Computed values

Task: estimate the HSE06 result for W on Hf's site next to Y on Hf's site in monoclinic HfO2 in P21/c (in its lowest form at each charge) (remark: not checked against measurements).
Answer: relaxation volume (charge +1, Fermi level at the valence band top) 1.3 Å³, relaxation volume (charge +1, Fermi level at the conduction band bottom) 1.4 Å³, slope of the formation energy with tensile biaxial strain in the (001) plane (charge +1, Fermi level at the valence band top) 3 meV/% and slope of the formation energy with tensile strain under uniaxial stress along [100] (charge +1, Fermi level at the valence band top) 20 meV/%

Task: estimate the HSE06 result for an aluminum dopant on a silicon site next to an aluminum dopant on a silicon site in 3C-silicon carbide in F4̄3m, no. 216 (energetically preferred configuration in each charge state) (remark: the pair may not be bound; not checked against measurements).
Answer: relaxation volume (charge -2, Fermi level at the valence band top) 7.9 Å³, relaxation volume (charge -2, Fermi level at the conduction band bottom) 8.8 Å³, slope of the formation energy with tensile biaxial strain in the (001) plane (charge -2, Fermi level at the valence band top, minimum over orientations) -157 meV/%, slope of the formation energy with tensile biaxial strain in the (001) plane (charge -2, Fermi level at the valence band top, maximum over orientations) -144 meV/%, slope of the formation energy with tensile strain under uniaxial stress along [110] (charge -2, Fermi level at the valence band top, minimum over orientations) -83 meV/% and slope of the formation energy with tensile strain under uniaxial stress along [110] (charge -2, Fermi level at the valence band top, maximum over orientations) -72 meV/%